DFT results

MACE-MPA-0 (machine-learned potential) run on zirconium ruthenium phosphide [P31m, #157], P(Ru)× defect, relative to the pure elements, supercell of 27 atoms finished: formation energy = 1.25 eV
PBE run on SnGeSeTe [R3m, #160], Cu(i)× defect, relative to the pure elements, supercell of 28 atoms (remark: doubtful) finished: formation energy = 1.23 eV
PBEsol run on thortveitite-type indium disilicate, Cu(i)× defect, relative to the pure elements, supercell of 33 atoms finished: formation energy = 3.33 eV
WC run on SnGe2Si5 [R3m, #160], Ge(Sn)× defect, relative to the pure elements, supercell of 32 atoms (remark: doubtful: it includes the strain energy of another functional's geometry) finished: formation energy = -0.37 eV
optB86b-vdW run on WMoS4 [P-6m2], neutral W-on-Mo antisite, 24-atom cell, from the pure elements (remark: doubtful: it includes the strain energy of another functional's geometry) finished: formation energy = 0.22 eV
PBEsol run on Mg3ZnO4 [Pm-3m], neutral Mg-on-Zn antisite, 32-atom cell, from the pure elements finished: formation energy = -2.84 eV
r²SCAN run on ScSi2NbO8 [I-4m2, #119], Nb(Si)× defect (site 2 of 2), relative to the pure elements, supercell of 36 atoms (remark: doubtful: it includes the strain energy of another functional's geometry) finished: formation energy = 3.41 eV
PBE run on ZrRuNiSi2 (zirconium ruthenium nickel silicide) [I-4m2, #119], V(Si)× defect, relative to the pure elements, supercell of 25 atoms finished: formation energy = 2.93 eV
r²SCAN run on magnesia [Fm-3m, #225], H(i)× defect, in the oxygen-rich limit, using a cell of 32 atoms finished: formation energy = 4.03 eV
SevenNet-l3i5 (machine-learned potential) run on sulvanite-type copper tantalum selenide, V(Se)× defect, relative to the pure elements, supercell of 32 atoms finished: formation energy = 2.83 eV
PBEsol run on InGaAlAs3 [P1], neutral Al-on-Ga antisite (site 2 of 2), 24-atom cell, from the pure elements (remark: doubtful) finished: formation energy = -0.27 eV
PBEsol run on intermetallic SrInSn [P6_3/mmc, #194], V(Sn)× defect, relative to the pure elements, supercell of 36 atoms finished: formation energy = 1.33 eV
r²SCAN run on TaWO4 [Cmmm], neutral W vacancy, 24-atom cell, from the pure elements finished: formation energy = 0.26 eV
r2SCAN+D3(BJ)-ATM run on Si2GeN4 [Imma, #74], V(N)× defect (next to 2 Ge and 2 Si), relative to the pure elements, supercell of 28 atoms finished: formation energy = 4.57 eV
MACE-MPA-0 (machine-learned potential) run on Cs2RbAgF6 (cesium rubidium silver fluoride) [Fm-3m, #225], Cs(Rb)× defect, relative to the pure elements, supercell of 40 atoms finished: formation energy = 0.21 eV
PBE run on intermetallic MgAg [P3m1, #156], V(Mg)× defect (site 2 of 6), in the magnesium-rich limit, using a cell of 48 atoms (remark: doubtful: it includes the strain energy of another functional's geometry) finished: formation energy = 0.84 eV
PBEsol run on tantalum monocarbide [P6_3mc, #186], V(C)× defect (site 1 of 2), in the carbon-rich limit, using a cell of 32 atoms finished: formation energy = 1.29 eV
SevenNet-0 (machine-learned potential) run on willemite-II silicon nitride, N(i)× defect, in the nitrogen-rich limit, using a cell of 28 atoms finished: formation energy = 4.43 eV
PBE run on TaNbC2 (tantalum niobium carbide) [P-6m2, #187], V(Ta)× defect, relative to the pure elements, supercell of 36 atoms finished: formation energy = 4.08 eV
SevenNet-l3i5 (machine-learned potential) run on W2MoCrN4 (tungsten molybdenum chromium nitride) [Cm, #8], V(N)× defect (next to 3 Cr and 3 W), relative to the pure elements, supercell of 24 atoms finished: formation energy = 1.39 eV
PBEsol run on ThSiO4 [I41/amd], neutral O vacancy, 36-atom cell, from the pure elements finished: formation energy = 5.95 eV
r²SCAN run on Li2Ga [Cmcm], neutral Li vacancy (8-fold site), 36-atom cell, Ga-rich finished: formation energy = 0.22 eV
PET-OMat-S+D3(BJ) (machine-learned potential) run on Bi2Sb2Se3Te3 [Cm, #8], H(i)× defect, relative to the pure elements, supercell of 30 atoms finished: formation energy = 0.95 eV
MACE-MPA-0 (machine-learned potential) run on Ga2CS [R3m, #160], S(C)× defect, relative to the pure elements, supercell of 28 atoms finished: formation energy = -1.63 eV
PBE run on Zr3GeO8 [I-42m, #121], Ge(Zr)× defect (8-fold site), relative to the pure elements, supercell of 24 atoms (remark: doubtful: it includes the strain energy of another functional's geometry) finished: formation energy = 8.22 eV
PBE run on θ-aluminum oxide [C2/m, #12], V(O)× defect (site 1 of 3), in the aluminum-rich limit, using a cell of 30 atoms (remark: doubtful: it includes the strain energy of another functional's geometry) finished: formation energy = 1.42 eV
PBEsol run on Au5Sb (gold antimonide) [R32, #155], V(Au)× defect (next to 10 Au and 2 Sb), in the gold-rich limit, using a cell of 24 atoms finished: formation energy = 0.36 eV
r2SCAN+rVV10 run on Sn3GeO8 [Pmmm, #47], V(Sn)× defect (site 2 of 3), relative to the pure elements, supercell of 24 atoms (remark: doubtful: it includes the strain energy of another functional's geometry) finished: formation energy = 13.53 eV
PBE run on intermetallic NiAl5 [Cmmm, #65], Al(Ni)× defect, in the aluminum-rich limit, using a cell of 36 atoms (remark: doubtful) finished: formation energy = 0.06 eV
PET-OMAD-S (machine-learned potential) run on GeSi3 [Pmm2, #25], Si(i)× defect, +1% equibiaxial strain in (100) ∥ cubic {110}, supercell size: 32 atoms, μ at the Si-rich limit finished: formation energy = 3.12 eV
PBE run on SnGeSi14 [P-42m, #111], V(Si)× defect (site 5 of 5), relative to the pure elements, supercell of 32 atoms (remark: doubtful: it includes the strain energy of another functional's geometry) finished: formation energy = 2.97 eV
PBE run on tin carbide [P6_3mc, #186], Cu(i)× defect, in the carbon-rich limit, using a cell of 32 atoms finished: formation energy = 3.59 eV